First-principles data

Crystal & Case & Functional & Remark & Result \\
\hline
H interstitial near Si₃N₄ on both polar faces of Al₀.₂₅Ga₀.₇₅N & 1.4 Å into the amorphous Si3N4 from interface 1, the metal face, (0001), of Al0.25Ga0.75N against Si3N4, bonded to 1 N at charge +1, bonded to 1 Si at charge -1 & r2SCAN meta-GGA & one site in one model; a metastable level in HSE06; the defect moves or rebonds away from this site; the H stays a proton, with its electrons on the stack's own atoms; the same calculation in HSE06 missed its lab check & trap energy ET − EV for the 0/-1 transition, with respect to the Al₀.₂₅Ga₀.₇₅N valence band 1.53 eV \\
Ga dangling bond (backed by three N) with added H near the interface of SiO2 on the polar faces of Al0.25Ga0.75N & in the Al₀.₂₅Ga₀.₇₅N layer, 0.5 Å from its metal-polar (0001) boundary with SiO₂ (interface 1) & TASK & one site in one model; a metastable level in HSE06; a lower structure may be missing; the passivant doesn't stay bonded at the defect; the defect moves or rebonds away from this site; a nearby site is lower; a lower state of another sort isn't counted; the same calculation in HSE06 missed its lab check & trap energy ET − EV for the +2/+1 transition, with respect to the Al₀.₂₅Ga₀.₇₅N valence band 2.75 eV \\
Ga dangling bond (backed by three N) with added H near the interface of Al2O3 on Al0.25Ga0.75N(0001) & 0.8 Å inside Al₀.₂₅Ga₀.₇₅N from interface 1, Al₂O₃/Al₀.₂₅Ga₀.₇₅N on the (0001) Ga face & HSE06 hybrid DFT & one site in one model; a lower structure may be missing; the passivant doesn't stay bonded at the defect; the defect moves or rebonds away from this site; this method missed its lab check & trap energy ET − EV for the +2/0 transition, with respect to the Al₀.₂₅Ga₀.₇₅N valence band 1.51 eV \\